Relaxed structures from a DFT study of interstitial O near the interface of amorphous Al2O3 on amorphous InGa3Zn2O8

They can include metastable forms and reference structures, such as a clean host or a free molecule. Learned potentials proposed many of the starting structures, and made any amorphous part.

A periodic cell (Al52Ga30In10O159Zn20), relaxed in HSE06:
271
Lattice="11 0 0 0 11 0 0 0 25.3497" pbc="T T T"
Ga 8.379 3.944 0.231
O 7.88 9.376 0.233
O 0.293 9.924 0.295
In 2.543 3.908 0.406
Zn 7.548 0.316 0.695
Zn 3.61 0.685 0.668
O 5.624 7.206 0.714
Ga 5.552 5.25 0.943
Ga 9.598 9.098 0.931
Ga 3.456 7.347 0.978
O 3.698 5.478 1.12
O 8.968 5.495 1.147
O 5.81 3.193 1.201
In 10.996 6.206 1.233
O 1.53 7.734 1.181
O 8.99 2.861 1.606
O 2.993 2.31 1.664
Zn 10.935 2.897 1.664
O 3.299 10.13 1.743
O 0.363 1.014 1.752
Zn 1.457 9.704 1.898
O 8.994 10.553 2.147
O 6.286 0.345 2.183
O 0.762 4.493 2.331
O 9.887 7.805 2.324
Ga 6.051 2.089 2.608
O 3.947 7.826 2.748
O 5.998 5.512 2.779
Zn 8.322 6.41 2.771
Ga 10.304 0.393 3.136
O 7.263 7.997 3.101
Zn 8.677 3.656 3.289
Ga 5.627 7.287 3.308
Ga 2.83 2.013 3.441
Ga 3.867 9.879 3.452
In 7.297 10.005 3.46
O 0.385 9.846 3.595
O 4.658 2.529 3.848
O 7.284 2.417 3.941
Zn 4.783 4.564 3.891
O 0.964 6.734 3.879
Ga 10.726 8.085 3.954
O 2.881 0.357 4.134
Ga 1.272 4.824 4.067
O 10.002 1.826 4.3
O 8.686 5.226 4.307
Zn 2.818 7.134 4.279
O 5.433 9.754 4.389
O 1.768 2.956 4.556
O 3.114 5.208 4.656
O 2.969 8.912 5.006
O 8.616 10.653 4.96
O 5.148 7.204 5.133
Zn 1.619 10.335 5.116
Ga 8.301 1.494 5.221
Ga 5.47 2.428 5.557
O 5.897 4.231 5.607
O 10.034 7.999 5.617
O 0.524 4.692 5.803
Zn 10.676 2.922 5.87
Ga 4.623 8.831 5.955
O 6.636 1.138 6.127
In 7.792 4.965 6.201
Zn 4.798 5.839 6.39
O 8.738 2.834 6.509
In 2.436 3.84 6.493
Zn 10.747 6.324 6.585
O 4.029 2.409 6.724
In 9.095 9.532 6.694
O 0.608 10.268 6.702
O 4.529 10.411 6.991
O 7.074 9.137 7.229
O 0.946 2.477 7.44
Ga 6.3 10.787 7.38
O 9.189 5.688 7.456
O 1.345 7.026 7.479
O 6.304 5.966 7.629
O 3.633 5.044 7.716
Zn 1.46 0.601 7.763
O 4.224 8.011 7.753
Ga 0.873 8.723 7.772
O 8.832 0.217 8.087
Ga 4.403 1.881 8.435
O 10.111 8.756 8.399
In 8.009 2.186 8.481
O 6.086 1.133 8.694
Zn 2.897 6.666 8.679
Ga 3.849 9.738 8.657
In 6.164 7.773 8.765
O 3.111 0.691 8.87
Ga 5.42 4.782 8.92
O 2.041 9.432 8.956
O 7.099 3.955 9.078
Ga 0.357 2.728 9.208
Zn 8.757 5.123 9.229
O 9.636 3.203 9.528
O 5.465 9.652 9.631
O 0.235 0.847 9.651
O 4.447 3.251 9.651
Ga 9.496 7.832 9.842
Ga 9.554 10.949 9.806
O 1.591 3.917 9.871
O 4.849 6.257 9.918
O 7.793 7.17 9.911
O 10.155 6.208 10.314
Zn 1.898 0.024 10.358
O 8.165 1.017 10.536
Zn 6.24 0.23 10.559
O 2.268 6.838 10.729
Ga 3.057 3.278 10.854
O 9.731 9.412 10.9
In 0.758 5.361 11.231
O 2.962 9.8 11.357
O 2.376 1.707 11.553
In 9.146 2.624 11.623
Zn 7.689 6.26 11.724
Ga 4.261 6.379 11.686
Ga 2.187 8.295 11.933
O 5.243 1.045 12.035
O 3.526 4.62 12.049
O 10.979 3.518 12.11
O 8.204 4.452 12.172
O 5.939 6.91 12.356
Zn 3.611 0.164 12.563
O 10.217 0.987 12.615
Ga 9.795 8.955 12.716
Ga 0.981 1.477 12.847
O 8.38 7.793 12.875
O 0.571 8.244 12.925
O 3.449 7.479 13.037
O 0.688 5.595 13.324
Ga 6.108 1.888 13.369
O 1.912 0.011 13.542
O 7.962 2.048 13.506
Ga 6.641 8.238 13.472
O 6.011 3.688 13.718
O 6.483 10.036 13.742
Zn 4.155 4.227 13.784
Al 0.157 4.019 13.877
Al 7.851 4.066 13.858
O 1.292 2.7 14.134
Ga 9.195 0.766 14.283
Al 0.715 7.034 14.267
O 9.616 9.912 14.255
O 9.55 3.845 14.645
O 7.542 5.597 14.802
Al 3.735 7.541 14.858
O 5.451 1.384 15.076
O 4.22 5.746 15.064
O 5.811 7.629 15.093
O 3.364 9.339 15.128
O 10.293 7.271 15.239
Al 1.97 10.518 15.206
O 2.087 6.851 15.298
Al 6.376 10.85 15.278
O 10.616 0.94 15.491
O 3.336 3.484 15.53
Al 5.915 5.814 15.636
O 7.968 0.387 15.822
Al 8.741 6.547 15.78
Al 9.975 9.008 15.767
Al 1.671 2.601 15.897
O 0.87 4.356 15.868
Al 2.551 5.201 15.898
O 2.383 0.986 16.096
O 8.326 8.287 16.123
O 0.68 9.576 16.055
Al 4.84 2.726 16.18
O 10.849 2.026 16.368
Al 9.917 3.677 16.451
O 5.895 4.146 16.498
O 5.735 9.822 16.522
Al 6.634 8.268 16.739
Al 4.074 9.377 16.763
O 9.076 5.231 16.939
O 8.234 2.883 16.961
O 4.112 7.661 17.017
O 6.808 6.419 17.151
Al 8.065 1.194 17.416
Al 7.425 4.417 17.375
O 2.67 5.348 17.639
O 4.444 1.962 17.672
O 2.93 10.205 17.682
O 1.766 2.672 17.838
Al 1.164 9.632 17.817
Al 2.797 1.05 17.956
O 10.469 3.561 18.244
Al 2.966 7.01 18.189
O 6.655 0.631 18.323
O 1.519 7.981 18.289
O 10.354 9.154 18.286
O 9.46 0.838 18.449
Al 1.325 4.388 18.43
Al 0.047 1.849 18.456
O 6.93 8.568 18.466
O 1.013 0.276 18.578
O 0.247 5.789 18.664
Al 7.366 6.875 18.932
Al 9.592 5.114 19.009
Al 10.865 7.496 19.027
O 7.631 4.811 19.084
O 9.103 6.901 19.109
Al 5.27 1.577 19.221
Al 6.49 10.1 19.398
Al 9.566 10.317 19.385
O 3.537 0.956 19.682
O 4.835 9.391 19.667
O 3.595 6.825 19.807
O 6.08 2.95 20.137
O 2.008 4.308 20.135
O 6.086 6.474 20.093
O 0.589 1.965 20.216
O 8.069 10.091 20.237
Al 1.074 0.225 20.481
Al 6.262 4.735 20.534
O 5.865 0.504 20.628
Al 5.029 7.868 20.648
O 2.175 9.794 20.609
O 9.893 4.742 20.721
O 0.284 7.534 20.748
Al 3.861 10.48 20.685
O 10.521 10.435 20.823
Al 3.068 5.547 20.877
Al 1.416 3.058 21.261
O 4.496 4.636 21.415
Al 6.694 1.859 21.482
Al 0.168 5.854 21.58
Al 1.824 8.202 21.564
O 6.36 8.617 21.629
O 3.696 8.265 21.884
Al 7.724 9.597 21.902
O 8.363 2.379 21.988
O 7.293 4.911 22.044
O 1.923 6.306 21.973
Al 8.974 4.244 22.172
O 1.114 0.484 22.278
O 2.804 2.481 22.26
O 0.537 4.015 22.416
O 4.027 10.965 22.479
Al 10.735 10.238 22.612
Al 4.252 3.409 22.664
O 9.212 9.086 22.731
O 9.899 6.051 22.814
O 7.227 0.121 22.865
O 5.737 2.472 22.85
Al 2.595 0.857 23.046
O 0.931 8.9 23.061
Al 6.666 5.804 23.448
O 5.101 6.444 23.425
Al 8.546 1.39 23.472
Al 4.31 7.962 23.482
Al 5.491 10.839 23.511
Al 9.347 7.505 23.557
O 10.049 0.511 23.893
O 9.342 3.78 23.956
O 7.675 7.141 24.04
Al 0.105 3.993 24.081
O 5.478 9.184 24.152
O 4.135 3.506 24.423
O 2.98 8.056 24.638
O 2.17 0.572 24.695
Al 5.784 2.607 24.771
O 6.711 4.614 24.833
Al 1.148 8.43 24.791
O 5.191 0.883 24.899
O 7.599 1.929 24.875
O 0.992 5.174 25.017
O 10.365 7.736 24.994
O 0.586 2.619 25.081
Al 6.664 8.216 25.06
Al 0.466 0.777 25.234

A periodic cell (Al52Ga30In10O159Zn20, charge -2), relaxed in HSE06:
271
Lattice="11 0 0 0 11 0 0 0 25.3497" pbc="T T T"
Ga 8.405 3.93 0.228
O 7.886 9.333 0.238
O 0.303 9.9 0.295
In 2.561 3.88 0.379
Zn 7.533 0.271 0.671
Zn 3.629 0.675 0.664
O 5.657 7.181 0.721
Ga 5.57 5.226 0.933
Ga 9.609 9.076 0.936
Ga 3.462 7.322 0.975
O 3.713 5.455 1.099
O 8.979 5.493 1.143
O 5.816 3.164 1.191
O 1.545 7.719 1.185
In 0.01 6.191 1.251
O 9.019 2.862 1.607
O 0.362 0.993 1.745
O 2.999 2.301 1.665
Zn 10.965 2.881 1.659
O 3.303 10.125 1.742
Zn 1.458 9.707 1.904
O 9.008 10.536 2.143
O 6.301 0.331 2.18
O 9.907 7.796 2.342
O 0.754 4.485 2.356
Ga 6.081 2.078 2.607
O 3.962 7.813 2.728
O 6.012 5.493 2.768
Zn 8.341 6.394 2.783
Ga 10.306 0.386 3.15
O 7.283 7.986 3.103
Zn 8.729 3.642 3.307
Ga 5.643 7.276 3.281
Ga 2.853 2.018 3.449
Ga 3.873 9.881 3.45
In 7.321 9.995 3.466
O 0.402 9.847 3.612
O 4.684 2.518 3.848
O 7.318 2.412 3.923
Zn 4.805 4.554 3.897
O 0.978 6.736 3.891
Ga 10.74 8.086 3.98
O 2.885 0.357 4.13
Ga 1.29 4.822 4.085
O 10.024 1.84 4.3
O 8.696 5.219 4.319
Zn 2.839 7.135 4.271
O 5.449 9.746 4.363
O 1.794 2.958 4.567
O 3.132 5.212 4.627
O 8.667 10.655 4.94
O 2.989 8.917 4.987
O 5.159 7.204 5.107
Ga 8.315 1.491 5.223
Zn 1.643 10.343 5.153
Ga 5.485 2.419 5.568
O 5.918 4.223 5.606
O 10.043 8.004 5.642
O 0.539 4.696 5.817
Zn 10.672 2.931 5.925
Ga 4.652 8.838 5.94
O 6.646 1.108 6.085
In 7.801 4.97 6.232
Zn 4.8 5.846 6.369
O 8.741 2.834 6.504
In 2.429 3.812 6.525
Zn 10.77 6.331 6.633
O 4.049 2.414 6.729
In 9.131 9.558 6.719
O 0.627 10.267 6.73
O 4.551 10.436 6.947
O 7.099 9.154 7.195
Ga 6.314 10.797 7.402
O 0.947 2.48 7.475
O 9.211 5.671 7.473
O 1.355 7.06 7.513
O 6.303 6.006 7.607
O 3.63 5.056 7.672
O 4.232 8.044 7.721
Zn 1.414 0.587 7.886
Ga 0.886 8.748 7.852
O 8.863 0.248 8.082
Ga 4.431 1.919 8.453
In 8.054 2.223 8.511
O 10.127 8.838 8.472
Ga 3.865 9.776 8.615
O 6.126 1.192 8.663
Zn 2.915 6.664 8.696
In 6.166 7.803 8.759
O 3.167 0.702 8.868
Ga 5.425 4.813 8.909
O 7.109 4.004 9.029
O 2.07 9.489 8.999
Ga 0.384 2.767 9.279
Zn 8.782 5.187 9.29
O 9.651 3.247 9.531
O 5.515 9.726 9.538
O 4.443 3.301 9.645
O 0.288 0.865 9.673
O 1.596 4.026 9.828
O 4.757 6.281 9.85
Ga 9.604 10.984 9.812
O 7.808 7.243 9.886
Ga 9.503 7.934 9.944
O 10.184 6.301 10.293
Zn 2.117 0.099 10.481
Zn 6.267 0.301 10.542
O 8.218 1.066 10.525
O 2.229 6.92 10.747
Ga 3.03 3.348 10.841
O 9.746 9.505 10.989
In 0.747 5.444 11.277
O 3.064 9.755 11.443
O 2.283 1.799 11.459
In 9.146 2.702 11.667
Ga 4.164 6.438 11.652
Zn 7.627 6.416 11.741
O 5.214 1.104 11.932
O 3.444 4.683 12.037
Ga 2.105 8.339 12.026
O 10.935 3.656 12.057
O 8.183 4.622 12.078
O 5.844 7.086 12.151
O 10.28 1.128 12.792
Ga 1.116 1.425 12.873
O 8.227 8.045 12.868
Ga 9.721 9.131 12.872
Zn 4.037 10.686 12.862
O 0.488 8.332 13.025
O 3.343 7.439 13.064
Ga 6.057 2.068 13.208
O 7.913 2.23 13.375
O 0.58 5.689 13.374
O 5.932 3.849 13.52
Ga 6.444 8.274 13.473
O 5.941 10.086 13.607
O 2.028 10.975 13.562
Al 7.78 4.204 13.762
Zn 4.07 4.256 13.795
Al 0.094 4.066 13.857
O 1.301 2.77 14.037
Al 0.585 7.096 14.39
O 9.613 10.119 14.407
Ga 9.343 1.055 14.495
O 9.457 3.945 14.556
O 7.453 5.672 14.761
O 5.255 1.508 14.872
Al 3.687 7.476 14.87
O 5.557 7.585 14.906
Al 6.208 0.025 15.09
O 4.12 5.683 15.124
O 3.373 9.302 15.129
Al 1.992 10.448 15.242
O 2.008 6.832 15.342
O 10.204 7.367 15.403
O 7.764 0.693 15.54
O 3.221 3.446 15.523
Al 5.849 5.941 15.691
Al 1.483 2.526 15.821
O 0.775 4.289 15.847
O 10.494 1.881 15.862
Al 2.468 5.143 15.881
Al 8.606 6.542 15.868
O 8.139 8.256 15.952
Al 9.809 9.187 15.973
O 2.283 0.963 16.071
Al 4.747 2.752 16.137
O 0.62 9.678 16.124
Al 9.816 3.536 16.381
O 5.844 4.115 16.434
O 5.786 9.961 16.421
Al 4.19 9.289 16.743
O 9.071 5.139 16.918
O 8.18 2.808 17.017
O 4.094 7.584 16.994
Al 7.283 9.249 17.053
O 6.877 6.255 17.162
Al 7.372 4.371 17.346
O 8.746 10.228 17.261
Al 8.165 1.034 17.393
O 4.428 1.9 17.614
O 2.622 5.268 17.625
O 2.986 10.162 17.609
O 1.651 2.592 17.78
Al 2.772 1 17.903
Al 1.216 9.58 17.859
Al 2.976 6.926 18.147
O 10.474 3.526 18.207
O 1.569 7.908 18.293
O 6.669 0.533 18.373
Al 1.269 4.336 18.389
O 10.531 9.107 18.485
O 1.06 0.256 18.604
Al 0.058 1.864 18.587
O 6.902 8.586 18.585
O 9.495 1.045 18.672
O 0.243 5.742 18.723
Al 7.327 6.849 18.823
Al 9.557 5.069 18.941
O 9.082 6.873 19.017
Al 10.89 7.452 19.049
O 7.625 4.733 19.095
Al 5.286 1.517 19.158
Al 9.539 10.351 19.271
Al 6.473 10.07 19.624
O 3.552 0.928 19.65
O 4.784 9.38 19.668
O 3.631 6.763 19.769
O 6.052 2.92 20.113
O 2.041 4.246 20.1
O 6.118 6.464 20.09
O 0.646 1.934 20.286
O 8.117 10.137 20.285
Al 1.051 0.17 20.485
Al 6.311 4.713 20.475
Al 5.017 7.836 20.595
O 2.164 9.744 20.617
O 5.85 0.496 20.686
O 9.877 4.716 20.702
Al 3.824 10.469 20.667
Al 3.088 5.496 20.833
O 0.272 7.484 20.783
O 10.491 10.434 20.822
Al 1.479 3.042 21.273
Al 6.698 1.875 21.442
O 4.515 4.615 21.418
Al 0.172 5.798 21.544
O 6.363 8.712 21.521
Al 1.824 8.142 21.557
O 1.942 6.242 21.938
O 3.705 8.187 21.872
Al 7.789 9.582 21.91
O 8.364 2.346 21.989
O 7.304 4.867 22.033
Al 8.979 4.186 22.143
O 1.135 0.416 22.298
O 2.836 2.443 22.285
O 0.56 3.983 22.407
O 4.019 10.91 22.481
Al 10.746 10.196 22.582
Al 4.283 3.385 22.654
O 9.949 5.995 22.836
O 9.244 9.035 22.753
O 7.266 0.059 22.916
O 5.764 2.443 22.851
Al 2.607 0.816 23.053
O 0.942 8.848 23.065
Al 6.691 5.759 23.432
O 5.139 6.425 23.449
Al 8.549 1.347 23.468
Al 4.313 7.924 23.47
Al 5.512 10.799 23.475
Al 9.389 7.454 23.557
O 10.06 0.486 23.899
O 9.351 3.748 23.948
O 7.7 7.107 24.008
Al 0.109 3.997 24.066
O 5.499 9.139 24.119
O 4.165 3.483 24.418
O 2.995 8.029 24.638
O 2.18 0.562 24.709
Al 5.807 2.568 24.763
O 6.737 4.59 24.833
Al 1.157 8.406 24.794
O 5.207 0.84 24.88
O 7.614 1.902 24.88
O 1.006 5.157 25.027
O 10.377 7.705 25.012
Al 6.68 8.172 25.034
O 0.6 2.613 25.072
Al 0.464 0.761 25.219

A periodic cell (Al52Ga30In10O159Zn20, charge +1, net moment 1 μB), relaxed in HSE06:
271
Lattice="11 0 0 0 11 0 0 0 25.3497" pbc="T T T"
O 7.889 9.392 0.208
Ga 8.358 3.97 0.3
O 0.303 9.945 0.295
In 2.549 3.922 0.427
O 5.594 7.247 0.642
Zn 7.561 0.329 0.662
Zn 3.616 0.69 0.693
Ga 5.548 5.279 0.94
Ga 9.607 9.114 0.936
Ga 3.472 7.38 0.997
O 3.701 5.505 1.109
O 9.001 5.519 1.128
O 5.828 3.209 1.201
O 1.55 7.761 1.186
In 0.033 6.226 1.258
O 9.014 2.874 1.626
O 3.013 2.315 1.669
Zn 10.956 2.909 1.7
O 3.316 10.109 1.73
O 0.382 1.026 1.777
Zn 1.462 9.73 1.917
O 9.008 10.569 2.13
O 6.302 0.354 2.161
O 0.817 4.5 2.316
O 9.898 7.816 2.32
Ga 6.061 2.093 2.606
O 6.008 5.546 2.761
Zn 8.334 6.409 2.774
O 3.972 7.828 2.763
O 7.276 8.012 3.054
Ga 10.301 0.399 3.156
Zn 8.714 3.622 3.345
Ga 2.85 2.017 3.449
Ga 5.65 7.311 3.353
Ga 3.882 9.869 3.449
In 7.309 10.018 3.444
O 0.39 9.855 3.602
O 4.672 2.535 3.845
O 0.967 6.736 3.849
O 7.288 2.407 3.945
Zn 4.808 4.574 3.886
Ga 10.732 8.091 3.957
O 2.891 0.348 4.114
Ga 1.299 4.826 4.067
O 9.997 1.858 4.293
O 8.688 5.229 4.305
Zn 2.816 7.14 4.282
O 5.453 9.738 4.375
O 1.785 2.962 4.554
O 3.133 5.222 4.647
O 8.647 10.659 4.937
O 2.988 8.91 5.006
Zn 1.641 10.337 5.123
Ga 8.301 1.489 5.235
O 5.191 7.206 5.16
Ga 5.48 2.427 5.557
O 5.904 4.233 5.596
O 10.029 7.993 5.61
O 0.532 4.698 5.793
Zn 10.663 2.943 5.891
Ga 4.642 8.831 5.964
O 6.638 1.127 6.125
In 7.787 4.979 6.206
Zn 4.793 5.83 6.394
O 8.733 2.837 6.512
In 2.435 3.833 6.5
Zn 10.75 6.323 6.589
O 4.035 2.408 6.717
In 9.091 9.527 6.686
O 0.613 10.267 6.695
O 4.534 10.413 6.987
O 7.07 9.129 7.214
O 0.939 2.479 7.438
Ga 6.305 10.783 7.394
O 9.195 5.684 7.457
O 1.35 7.03 7.466
O 6.304 5.955 7.631
O 3.626 5.041 7.714
Zn 1.452 0.602 7.762
O 4.226 8.01 7.752
Ga 0.874 8.724 7.77
O 8.818 0.211 8.076
Ga 4.4 1.876 8.43
O 10.11 8.754 8.389
In 8.002 2.185 8.484
O 6.083 1.136 8.694
Zn 2.896 6.666 8.673
Ga 3.848 9.738 8.652
In 6.162 7.767 8.763
O 3.106 0.689 8.864
Ga 5.422 4.776 8.928
O 2.042 9.425 8.958
O 7.1 3.954 9.094
Ga 0.352 2.723 9.21
Zn 8.757 5.119 9.231
O 9.632 3.199 9.525
O 0.229 0.84 9.643
O 4.445 3.247 9.645
O 5.469 9.655 9.618
Ga 9.495 7.824 9.829
Ga 9.547 10.943 9.796
O 1.588 3.914 9.866
O 4.845 6.254 9.913
O 7.791 7.163 9.906
O 10.156 6.204 10.312
Zn 1.893 0.016 10.352
O 8.159 1.011 10.53
Zn 6.234 0.23 10.559
O 2.27 6.834 10.725
Ga 3.054 3.272 10.845
O 9.724 9.405 10.888
In 0.76 5.356 11.223
O 2.959 9.798 11.358
O 2.368 1.705 11.548
In 9.129 2.622 11.613
Zn 7.675 6.255 11.716
Ga 4.244 6.375 11.676
Ga 2.178 8.294 11.926
O 5.232 1.042 12.034
O 3.513 4.615 12.042
O 10.971 3.505 12.098
O 8.198 4.45 12.175
O 5.923 6.903 12.351
Zn 3.596 0.167 12.56
O 10.201 0.991 12.61
Ga 9.782 8.942 12.696
Ga 0.966 1.484 12.831
O 8.367 7.783 12.873
O 0.561 8.232 12.918
O 3.429 7.467 13.037
O 0.691 5.575 13.323
Ga 6.095 1.887 13.366
O 1.887 0.014 13.532
O 7.949 2.048 13.508
Ga 6.625 8.234 13.458
O 5.998 3.686 13.72
O 6.472 10.029 13.741
Zn 4.143 4.22 13.773
Al 0.133 4.004 13.855
Al 7.838 4.058 13.855
O 1.262 2.69 14.143
O 9.608 9.908 14.232
Ga 9.187 0.763 14.27
Al 0.709 7.02 14.254
O 9.54 3.847 14.648
O 7.531 5.584 14.811
Al 3.712 7.527 14.848
O 5.44 1.381 15.076
O 4.202 5.734 15.062
O 5.794 7.621 15.085
O 3.322 9.328 15.118
O 10.283 7.259 15.221
Al 1.929 10.513 15.19
O 2.069 6.834 15.306
Al 6.367 10.85 15.272
O 10.6 0.922 15.497
O 3.318 3.466 15.525
Al 5.899 5.805 15.628
Al 9.957 8.996 15.727
O 7.963 0.379 15.817
Al 8.738 6.537 15.768
Al 1.653 2.58 15.9
O 0.851 4.335 15.902
Al 2.535 5.177 15.887
O 2.366 0.961 16.104
O 8.318 8.275 16.116
O 0.653 9.566 16.067
Al 4.827 2.719 16.178
O 10.828 2.006 16.381
Al 9.919 3.675 16.446
O 5.88 4.139 16.497
O 5.712 9.822 16.513
Al 6.615 8.263 16.712
Al 4.046 9.379 16.734
O 8.232 2.883 16.968
O 9.065 5.23 16.951
O 4.095 7.664 17.013
O 6.78 6.417 17.151
Al 8.071 1.19 17.404
Al 7.407 4.411 17.368
O 2.66 5.326 17.629
O 4.442 1.964 17.681
O 2.94 10.192 17.715
O 1.753 2.652 17.843
Al 1.153 9.628 17.825
Al 2.794 1.043 17.959
Al 2.932 6.992 18.147
O 10.461 3.557 18.248
O 6.658 0.634 18.311
O 1.511 7.981 18.307
O 10.356 9.154 18.341
Al 1.301 4.374 18.406
O 6.911 8.574 18.442
O 9.438 0.82 18.478
Al 0.034 1.836 18.46
O 1.005 0.263 18.592
O 0.245 5.796 18.656
Al 7.353 6.877 18.906
Al 9.588 5.127 18.974
Al 10.853 7.499 19.038
O 7.586 4.831 19.082
O 9.088 6.905 19.098
Al 5.275 1.602 19.234
Al 6.482 10.119 19.339
Al 9.545 10.301 19.417
O 3.527 0.966 19.688
O 3.577 6.777 19.769
O 4.884 9.353 19.768
O 1.977 4.288 20.124
O 6.115 6.526 20.15
O 0.566 1.952 20.221
O 6.113 2.923 20.185
O 8.025 9.994 20.261
Al 1.061 0.215 20.485
Al 6.276 4.719 20.541
O 5.843 0.481 20.597
Al 4.895 7.777 20.592
O 2.184 9.79 20.629
O 9.889 4.78 20.694
Al 3.871 10.512 20.688
O 0.253 7.538 20.772
Al 3.04 5.507 20.856
O 10.488 10.456 20.865
Al 1.402 3.04 21.259
O 4.494 4.631 21.386
Al 6.727 1.777 21.552
Al 0.159 5.849 21.571
Al 1.799 8.208 21.577
O 6.454 8.492 21.78
O 3.702 8.211 21.888
O 8.398 2.42 21.979
O 7.309 4.922 22.048
O 1.913 6.293 21.954
Al 7.788 9.707 21.979
Al 8.99 4.27 22.131
O 1.122 0.501 22.279
O 2.801 2.504 22.268
O 0.496 3.994 22.405
O 4.012 10.972 22.481
Al 4.262 3.422 22.667
Al 10.749 10.287 22.657
O 7.128 0.165 22.778
O 9.232 9.121 22.796
O 5.737 2.474 22.868
O 9.895 5.998 22.852
Al 2.596 0.882 23.054
O 0.938 8.918 23.072
O 5.105 6.4 23.389
Al 6.684 5.801 23.453
Al 4.293 7.9 23.493
Al 5.476 10.879 23.499
Al 8.805 1.801 23.599
Al 9.373 7.498 23.575
O 10.098 0.611 23.933
O 9.357 3.639 23.964
O 7.696 7.138 24.035
O 5.56 9.143 23.963
Al 0.133 4.015 24.09
O 4.142 3.514 24.43
O 2.997 8.086 24.646
O 2.187 0.59 24.703
Al 5.78 2.602 24.781
O 6.738 4.645 24.849
Al 1.16 8.454 24.807
O 5.2 0.865 24.918
O 7.599 1.964 24.887
O 1.003 5.209 25.006
O 10.387 7.745 25
Al 6.691 8.227 25.035
O 0.625 2.654 25.107
Al 0.499 0.804 25.273
